First-principles data

- TaSSe in P6_3mc, no. 186, 2D sheet, 1 layer: vdW-DF-C09 (remark: doubtful) work function 5.8 eV
- NiTiGe (010) in Pnma, no. 62, 5.6 Å film: DFT-PBEsol work function 4.3 eV
- MnP-type PdGe (001), 9.5 Å film: DFT (LDA) work function 4.9 eV
- Cu3Au-type Ir3Sc (111), 9.0 Å film: DFT-PBE work function 4.3 eV
- PbAg (110) in Pm-3m, no. 221, 15.5 Å film: revPBE work function 3.9 eV
- Cu2AuTi (110) in P4/mmm, no. 123, 6.7 Å film: BLYP work function 3.8 eV
- B2 RuSi (110), 4.1 Å film: DFT-PBEsol work function 4.9 eV
- Ge4Si3C (11-20) in P3m1, no. 156, 9.4 Å film: DFT-PBEsol work function 4.6 eV
- Sn2CuAu (11-20) in P-3m1, no. 164, 4.3 Å film: DFT-PBE work function 4.4 eV
- VWO4 (010) in Cmmm, no. 65, 3.4 Å film: DFT-PBE work function 4.8 eV
- In2MoWAs2 (100) in C2/m, no. 12, 9.3 Å film: DFT-PBEsol work function 4.2 eV
- SnMg3, thin film exposing the (0001) face, about 10 Å thick, with Cd for the outermost Mg: DFT-PBEsol work function 4.0 eV
- Nb2SC (010) in Imm2, no. 44, 4.8 Å film: DFT-PBE work function 4.4 eV
- 1T-PtSSe, 2D sheet, 4 layers: DFT-r2SCAN (remark: doubtful) work function 5.8 eV
- CrSiTe3, neutral chromium vacancy (V(Cr)) in a sheet, 30-atom cell: DFT-PBEsol work function 5.1 eV
- NbC, thin film exposing the (001) face, about 11 Å thick, with Hf for the outermost Nb: DFT-PBE (remark: doubtful) work function 3.2 eV